Simulation summary

Compound  Space group  Theory  Mean distance from the Bi site to its first shell of neighbours [Å]
BaBi  C2/m  PBEsol  3.042